Computed values

CoCuAuNi2 (P4mm, #99) was studied in HSE (remark: doubtful: the cell isn't fully relaxed), where its density of states within about 0.2 eV of the Fermi level equals 0.337 states/eV per atom, its spin polarisation near the Fermi level equals -32.32 % and its largest spin moment on one atom equals 2.331 μB. BaRh2S6 (P-31m) was studied in r2SCAN+SOC, where its formation energy equals -0.6 eV/atom. C18H4Cl4As4S4 (P-1, #2) ([001] axis strained uniaxially by -1.5%) was studied in r2SCAN+D3(BJ), where its energy relative to the unstrained cell equals 0.292 meV/atom and its uniaxial stress, positive in tension equals -0.403 GPa. Li2TiF6 (P42/mnm) was studied in HSE, where its theoretical smallest direct gap equals 6.692 eV. C3IN (P21/m, #11) (external pressure of 3 GPa) was studied in DD-r2SCANH, where its theoretical band gap equals 4.3 eV. Within MACE-MPA-0 (machine-learned potential), SrPtO3 (P6322, #182) is found to have a lowest optical phonon at the zone centre (negative if imaginary) of 63.15 cm⁻¹. Within vdW-DF-cx, KLiTeBr4Cl2 (C2, #5) is found to have a theoretical band gap of 2.6 eV. In7N3Sb2As2 (P1, #1) was studied in PBEsol+D3 (remark: doubtful: it includes the strain energy of another functional's geometry), where its formation energy equals 0.0 eV/atom.